We ran r2SCAN+SOC on La5ZrZn6Sn6 [P31m, no. 157] (dopants on nearby sites) (remark: doubtful: it includes the strain energy of another functional's geometry) and found that its defect pairing energy (negative when pairing is favourable) is -0.595 eV.
When the neutral Al vacancy (V(Al)) (next to 6 Al, 2 La and 4 Sc) in LaSc3Al8 [P3m1, no. 156] (36 atoms/cell) is calculated with TASK, the near-Fermi-level density of states (DOS, window half-width ≈ 0.4 eV) is 0.517 states/eV per atom.
We ran TASK on a 2D sheet of YSiTe3 and found that its valence band maximum below the vacuum level is 6.1 eV.
We ran r2SCAN on the (11-20) surface of K2Hg2AsSb [P3m1, no. 156] (4.7 Å thick film) and found that its average nearest-neighbor distance is 2.825 Å, its film thickness (nucleus to nucleus) is 5.497 Å and its closest atom–atom distance is 2.524 Å.
We ran HLE17 on an As-on-Al substitution (As(Al)) (next to 9 Al and 3 Mn) in Mn5Al8 [R3m, no. 160] (1 out of 16) and found that its near-Fermi-level density of states (DOS, window half-width ≈ 0.4 eV) is 0.512 states/eV per atom, its spin polarization ratio near the Fermi energy is -31.77 %, its net spin magnetic moment per cell is 27.71 μB and its highest spin magnetic moment among all atomic sites is 3.091 μB.
When neutral interstitial Te (Te(i)) in SrLaAgS2Te [Cmcm, no. 63] (36-atom cell, chemical potentials of the pure elements) is calculated with PBEsol, the energy of formation is 1.0 eV.
When MgB [R-3m] is calculated with HSE06, the near-Fermi-level density of states (DOS, window half-width ≈ 0.2 eV) is 0.171 states/eV per atom and the ⟨vF⟩ is 8.522 10⁵ m/s.
When Co7NiB8 [Pm, no. 6] is calculated with HSE06 (remark: doubtful: the average over energy may be far from the value at the Fermi level itself, and can even change the other way), the near-Fermi-level density of states (DOS, window half-width ≈ 0.4 eV) is 0.165 states/eV per atom.
We ran HSE06 on the (100) surface of strontium selenite [P21/m, no. 11] (8.4 Å thick film) and found that its valence band maximum below the vacuum level is 6.1 eV.
When the neutral O vacancy (V(O)) in Zr6NO2 [Pnnm, no. 58] (36-atom cell, chemical potentials of the pure elements) is calculated with LDA (remark: doubtful: it includes the strain energy of another functional's geometry), the energy of formation is 6.4 eV.
When a Pb-on-Ge substitution (Pb(Ge)) (4-fold site) in BaIrGe3 [I4mm, no. 107] (1 out of 15) is calculated with optB88-vdW, the substitution energy is 0.7 eV.
We ran OFR2 on a Zr-on-Ir substitution (Zr(Ir)) in A15 Ti3Ir (1 out of 8) and found that its near-Fermi-level density of states (DOS, window half-width ≈ 0.4 eV) is 1.351 states/eV per atom.
We ran r2SCAN on the (100) surface of MnAu2Ag [I-4m2, no. 119] (6.0 Å thick film) (remark: doubtful) and found that its spin polarization ratio near the Fermi energy is -19.12 %.
We ran PBEsol on V11Pt [Immm, no. 71] and found that its bulk modulus B is 212 GPa.
When the (001) surface of Cu2HfS2Se [C2/m, no. 12] (6.6 Å thick film) is calculated with HSE06, the E_vac − E_CBM is 3.4 eV.
We ran HSE12s on the neutral Ta vacancy (V(Ta)) in TaNbW2C3 [R3m, no. 160] (28 atoms/cell) and found that its near-Fermi-level density of states (DOS, window half-width ≈ 0.4 eV) is 0.311 states/eV per atom.
When the (10-10) surface of CoAuCu4Sn6 [P-3m1, no. 164] (7.1 Å thick film) is calculated with HISS, the near-Fermi-level density of states (DOS, window half-width ≈ 0.2 eV) is 0.461 states/eV per atom.
When a Gd-on-Ca substitution (Gd(Ca)) in davemaoite (calcium metasilicate) [Pm-3m, no. 221] (1 out of 8) is calculated with HSE06 (remark: doubtful), the net spin magnetic moment per cell is 7.25 μB and the highest spin magnetic moment among all atomic sites is 6.897 μB.
In the lab, Ti2O3 (R-3c) shows a band gap of 0.1 eV. We ran rVV10 on tistarite (titanium sesquioxide) and found that its calculated band gap Eg is 0.0 eV.
We ran MS-PBEl on a neutral H interstitial in CsKSeF6 [P312] (27-atom cell, from the pure elements) (remark: doubtful: it includes the strain energy of another functional's geometry) and found that its energy of formation is 2.4 eV.
When the (010) surface of MgCdZnTe3 [Cm] (8.9 Å film) is calculated with r2SCAN, the valence band maximum below the vacuum level is 5.7 eV.
When a Bi-on-Sr substitution (Bi(Sr)) (5-fold site) in Sr3Sn2O7 [Cmcm, no. 63] (1 out of 6) is calculated with r2SCAN, the lattice constant a is 20.63 Å, the unit-cell parameter b is 5.964 Å, the unit cell dimension c is 5.797 Å, the mean distance between the dopant and its 5 nearest neighbours is 2.336 Å and the atomic volume change ΔΩ/Ω0 is 4.640 %.
We ran EV93 on the (010) surface of GaAl2As2Sb [Imm2] (12.4 Å film) and found that its E_vac − E_CBM is 3.6 eV.
When stannite-type Cu2HgGeTe4 is calculated with PBEsol, the frequency of the lowest Γ-point optical mode (negative values denote imaginary frequencies) is 35.88 cm^-1.